Calculated properties

1. Mn4Ni5 (space group I4/mmm), +1.5% biaxial strain in the (001) plane: DFT-PBEsol (remark: not the ground state) net magnetization 1.60 μ_B/atom
2. tetragonal Cr8Co (space group I4/mmm): DFT-r2SCAN net magnetization 0.36 μ_B/atom
3. tetragonal TiMnPd6 (space group P4/mmm): DFT (LDA) net magnetization 0.52 μ_B/atom
4. hexagonal Hf6MnAsP (space group P-6), ↑↓↑↓ spin stacking of (0001) planes: DFT-r2SCAN (remark: doubtful) net magnetization 0.00 μ_B/atom
5. tetragonal ScCoC (space group P42/mmc), FM: r2SCAN-L (remark: doubtful) net magnetization 0.17 μ_B/atom
6. orthorhombic Ni3Co3Ga2 (space group Pmmm), biaxially strained by +3.6% in the (001) plane: DFT (LDA) net magnetization 0.63 μ_B/atom
7. tetragonal Sn2CrTe2F2 (space group P-4m2): DFT-HSE06 (remark: not the ground state) net magnetization 0.00 μ_B/atom
8. orthorhombic Ni4In (space group Imma): r2SCAN+rVV10 net magnetization 0.30 μ_B/atom